Calculations on the (211) facet of Zn₄VZr (space group F4̄3m) with r²SCAN yield a surface energy of 1.7 J/m².
With r²SCAN, we obtain for the (010) surface of Cs2PbTe2 (space group Ibam) a surface energy of 0.1 J/m².
With r²SCAN+rVV10, we obtain for the (110) facet of In₃BiTe₂ (space group I4/mmm) a surface energy of 0.4 J/m².
Calculations on the (112) facet of carbon (space group Immm) with r²SCAN+rVV10 yield a surface energy of 0.1 J/m². When C (graphite, P63/mmc) is measured, the mean surface energy is 0.11 J/m² (powder).
Calculations on the (11-24) surface of LaCuSi (space group P63/mmc) with r²SCAN yield a surface energy of 1.2 J/m².
Calculations on the (101̄1) facet of Sn₃Zr₅O (space group P6₃/mcm) with r²SCAN yield a surface energy of 1.5 J/m².
Calculations on the (111) facet of SnRh₂As (space group P2₁/c) with r²SCAN+rVV10 yield a surface energy of 1.6 J/m².
With r²SCAN, we obtain for the (011) facet of Mg₂₃GeN₁₆ (space group P1) a surface energy of 1.3 J/m².
Calculations on the (100) surface of cristobalite-type BPO4 (space group I-4) with r²SCAN yield a surface energy of 0.8 J/m².
With r²SCAN, we obtain for the (001) facet of Mo₁₆OsMg₇O₅₆ (space group P1) a surface energy of 0.2 J/m².
Calculations on the (0001) surface of BiCuSI2 (space group P3m1) with r²SCAN+rVV10 (remark: may be polar) yield a surface energy of 0.1 J/m².
With r²SCAN+rVV10, we obtain for the (11-22) surface of HgTe (space group P3221) a surface energy of 0.4 J/m².
With r²SCAN+rVV10, we obtain for the (130) facet of Al₄ThC₄ (space group I4/m) a surface energy of 1.7 J/m².
With r²SCAN+rVV10, we obtain for the (001) surface of GdAu15Se16 (space group P2/m) a surface energy of 0.4 J/m².
Calculations on the (11̄0) facet of VO₄BFH (space group P1̄) with r²SCAN+U+rVV10 (remark: perhaps lowered by a distortion) yield a surface energy of 0.3 J/m².
Calculations on the (112) facet of Al₂Ac (space group Imma) with r²SCAN (remark: perhaps lowered by a distortion) yield a surface energy of 0.9 J/m².
With r²SCAN, we obtain for the (211) facet of nickel diantimonide (space group Pnnm) (no spin) a surface energy of 0.8 J/m².
Calculations on the (10-12) surface of NiPdGe (space group P63/mmc) (no spin) with GGA-PBEsol (remark: perhaps lowered by a distortion) yield a surface energy of 1.4 J/m².
With GGA-PBEsol, we obtain for the (001) facet of Sr₄Ba₃Ge₁₃ (space group P2₁/m) a surface energy of 0.3 J/m².
With r²SCAN, we obtain for the (112) facet of Sn₃In₄O₁₂ (space group P1̄) a surface energy of 0.9 J/m².
Calculations on the (221) facet of cobalt arsenide sulfide (space group P2₁3) (no spin) with r²SCAN+rVV10 (remark: may be polar) yield a surface energy of 1.8 J/m².
With r²SCAN, we obtain for the (101) facet of BiSn₁₂Cd₆Mg₆P₂₃ (space group P1) (remark: may be polar) a surface energy of 0.7 J/m².
With r²SCAN, we obtain for the (001) surface of NdCuO3 (space group C2/m) a surface energy of 0.9 J/m².
With r²SCAN, we obtain for the (0001) facet of NiY₂ (space group P3m1) a surface energy of 1.0 J/m².
With r²SCAN, we obtain for the (101̄4) facet of Mg₂₆AgSe₂₆At (space group R3m) a surface energy of 0.5 J/m².
With r²SCAN, we obtain for the (41̄0) facet of Zr₅Mg₂O₁₂ (space group P1̄) a surface energy of 1.1 J/m².
Calculations on the (110) facet of SnGeTeSe (space group Pmc2₁) with r²SCAN+rVV10 (remark: perhaps lowered by a distortion) yield a surface energy of 0.4 J/m².
With GGA-PBEsol, we obtain for the (101) facet of B₅CN₄ (space group Pmma) a surface energy of 3.3 J/m².
With r²SCAN, we obtain for the (010) facet of GaNi₄P (space group Pmc2₁) (no spin) a surface energy of 1.6 J/m².
Calculations on the (100) surface of Ba4Ti4Ge5O22 (space group C2/m) with r²SCAN yield a surface energy of 1.1 J/m².
Calculations on the (10-1) surface of Ni2SiP5 (space group C2/m) (no spin) with r²SCAN yield a surface energy of 1.1 J/m².
With r²SCAN, we obtain for the (401̄) facet of Ir₂Cr₃KS₈ (space group C2/m) (remark: may be polar) a surface energy of 0.7 J/m².